{"compound": "Si(100)-(2×1), with one NH2 and one H on each dimer, and every NH2 on the same side of the row", "system": "I atom (no bond to the surface; accepting 2 H bonds from N) of reacted SiH2I2 (split into H2ISi (on N) and I (with no bond to the surface)), coverage 0.85 per nm²", "method": "r2SCAN ΔSCF on r2SCAN+rVV10 geometries", "remark": "its lab check passed, but had no case like this; other products may be lower", "I 3d5/2 BE (vs. E_vac of the adsorbate-free surface, one-point calibration to experiment) [eV]": 622.36}